## CuHg2InS4 (space group #121)
r2SCAN results
bulk modulus K: 65 GPa

## Sc2TaC3 (space group #71)
r2SCAN results
bulk modulus K: 214 GPa

## Y2MgSe4 (space group #227)
r²SCAN+rVV10 results
bulk modulus K: 58 GPa

## Heusler Co2FeSi
r2SCAN results
bulk modulus K: 227 GPa

## Ir3Ag7 (space group #65)
r2SCAN results
bulk modulus K: 136 GPa

## PbB2Se4 (space group P21/c)
r2SCAN results
bulk modulus K: 21 GPa

## CaPt4Ga2 (space group #136)
PBEsol results
bulk modulus K: 167 GPa

## Li2GeTeO6 (space group R3)
r2SCAN results
bulk modulus K: 92 GPa

## CuFeO(PO4) (space group Pnma)
r²SCAN+U results
bulk modulus K: 152 GPa

## Ca8GaCr7F40 (space group P-1)
r²SCAN+U results
bulk modulus K: 81 GPa

## BaAu2P4 (space group #70)
r2SCAN results
bulk modulus K: 46 GPa

## Fe4Ag (space group #69)
r2SCAN results
bulk modulus K: 150 GPa

## Mg2Pt3In (space group #65)
r2SCAN results
bulk modulus K: 151 GPa

## ZnTiN2 (space group #166)
r2SCAN results
bulk modulus K: 232 GPa

## Ho5Tl4 (space group #193)
PBEsol results
bulk modulus K: 64 GPa

## LiGaGe2Se6 (space group #9)
r2SCAN results
bulk modulus K: 23 GPa